Calculated properties

Fe₂KS₃ (Cmcm), species: Si
functional: r²SCAN
energy given off on taking up solid Si: 0.51 eV per Si atom
mass that the first step takes up as Si: 17.1 %